formula & space group & theory & remark & mixing energy relative to Sr$_{2}$Sb$_{2}$O$_{7}$ and Ba$_{2}$Sb$_{2}$O$_{7}$ in the Cmcm structure [meV/atom] \\
\hline
BaSrSb$_{2}$O$_{7}$ & Amm2, No. 38 & AM05 & doubtful: it includes the strain energy of another functional's geometry & 4.707 \\